Computed values

With r²SCAN and r²SCAN+rVV10, we obtain for C2H3CuN4 (space group P2_1/c, #14) a max. polar LO freq. of 3562 1/cm.
Calculations on holes in OsTe2 (space group Pnnm) with HSE06 + spin-orbit coupling yield a thermopower at 300 K for a doping level of 1e+18 cm⁻³ of 446 uV/K, a thermopower at 300 K for a doping level of 1e+19 cm⁻³ of 253 uV/K, a thermopower at 300 K for a doping level of 1e+20 cm⁻³ of 98 uV/K and a thermopower at 300 K for a doping level of 1e+21 cm⁻³ of 55 uV/K.
Calculations on HfSrSi2O7 (space group C2, #5) with r2SCAN yield a max. polar LO freq. of 1088 1/cm.
Calculations on CaPdC2O6 (space group R-3, #148) with r2SCAN yield a mean vibrational wavenumber of the Ca sublattice of 216 1/cm, a mean vibrational wavenumber of the Pd sublattice of 153 1/cm, a mean vibrational wavenumber of the C sublattice of 996 1/cm and a mean vibrational wavenumber of the O sublattice of 511 1/cm.